First-principles data

* MnBa$_2$IF$_5$ (#71): HSE06 volume 20.2 Å³/atom
* CsSrHgSb (F-43m): r2SCAN+rVV10 formation energy -0.66 eV/atom
* NpCuCsTe$_3$ (#63): HSE06 calculated band gap 1.36 eV
* CoSiP (Pmn21), no spin: r2SCAN volume 12.9 Å³/atom
* nickel aluminate (#74): r2SCAN+U largest atomic moment 1.67 μB, magnetisation 0.00 T, lead of parallel spins over the best other order -7 meV per magnetic atom
* AuNiKF$_6$ (#119): HSE06 largest atomic moment 1.69 μB, magnetisation 0.00 T, lead of parallel spins over the best other order -5 meV per magnetic atom
* elpasolite (dipotassium sodium hexafluoroaluminate): DD-r2SCANH excess of the least direct gap over the band gap by DD-r2SCANH 0.00 eV
* NiMg$_4$O$_5$ (#87): r2SCAN+U net magnetic moment 0.00 μB/atom
* sodium gallate (#122): HSE06 calculated least direct gap 4.53 eV, density 3.97 g/cm³, energy above competing phases 10 meV/atom; vs experimental value: NaGaO2 (β-NaFeO2 type, Pna21): density 3.91 g/cm³
* PtIn6Ga2O8 (Fm-3m): PBE volume 15.4 Å³/atom
* Na2LiPO4 (Pc): r2SCAN calculated least direct gap 5.39 eV
* PdRbTe (#129): r2SCAN+rVV10 density 5.98 g/cm³, energy above competing phases 166 meV/atom, cohesive energy 3.21 eV/atom, states at Fermi level 0.69 per eV per atom
* CeNiC2 (Cc), no spin: r2SCAN formation energy -0.29 eV/atom
* NaRh4SbAs2 (P4/mmm, #123): r2SCAN bulk modulus 120 GPa
* CoCsO$_2$ (#15), transition: Néel: PBE+U linear response, mean field mean-field Néel temperature by linear response 1128 K
* Be2CrF6 (P21/c): r2SCAN+U+rVV10 density 2.76 g/cm³, energy above competing phases 49 meV/atom